We ran r2SCAN+rVV10 on tetragonal LaCrCl2F4 (space group I4/mmm) (remark: doubtful) and found that its orientationally averaged effective hole mass (harmonic average) is 3.212 m0.